First-principles data

a free-standing (111) film of 5 cation layers cut from monoclinic (P21/c) HfO2, with 1 × (O replaced by 2 F) on each face per 49 Å² cell
functional: r2SCAN+rVV10
remark: not checked against measurements
⟨M–O⟩ bond length of 3-coordinated surface O atoms: 2.15 Å
mean Bader charge q$_{B}$ of μ_3-O at the surface: -1.33 e
⟨M–O⟩ bond length of 4-coordinated surface O atoms: 2.19 Å
mean Bader charge q$_{B}$ of μ_4-O at the surface: -1.35 e

vacuum-separated Hf$_{0.5}$Zr$_{0.5}$O$_{2}$ (101) slab containing 8 cation planes and constructed from the non-centrosymmetric orthorhombic structure (space group Pca2_1), polarization along c, alternating Hf and Zr planes, 3 O per 37 Å² cell on each surface replaced by 2 F each
functional: r2SCAN+rVV10
remark: not checked against measurements
⟨M–O⟩ bond length of 3-coordinated O at the negative polar (P⁻) termination: 2.05 Å
⟨q$_{Bader}$⟩ of O bound to 3 cations at the P− face: -1.28 e

unsupported 5-cation-layer ZrO$_{2}$ ($\bar{1}$11) slab cleaved from the monoclinic P21/c phase, 2 O per face in a 44 Å² surface unit cell, each replaced with 2 F
functional: r2SCAN+rVV10
remark: not checked against measurements
mean d(M–O_3c) on the higher-E$_{vac}$ face: 2.08 Å
average partial charge (Bader) of O with cation coordination number 3 at the higher-vacuum-level termination: -1.30 e
mean d(M–O_4c) on the higher-E$_{vac}$ face: 2.22 Å
average partial charge (Bader) of O with cation coordination number 4 at the higher-vacuum-level termination: -1.36 e